compound; system; theory; remark; result
NH3-assisted hydrolysis of the Si–N bond in the silicon nitride cluster model Si(NHSiH3)(NH2)2-NH2 in aqueous solution; associative pathway, 3 additional explicit waters, etchant concentration 1 mol/L; B3LYP-D4/C-PCM; "this method missed its lab check; ωB97M-V's Si-N barriers are far below those from measured etch rates"; Gibbs energy rise at 25 °C (between the two points that set ωB97M-V's barrier) 74.7 kJ/mol
α-cristobalite SiO2(101) with a single-silanol density of 4.9 nm⁻²; band of the Si-O stretch of OH bonded to Si (2 modes per cell) at the reacting site after the step O-HfI3* + NH3 → O-HfI2(NH2)* + HI (earlier: HfI4 binds at O-H and loses I as HI), 1.6 nm² supercell; r²SCAN+rVV10; "not checked against measurements; the product may have lower forms"; infrared intensity (per cell, field normal to the surface) 49 km/mol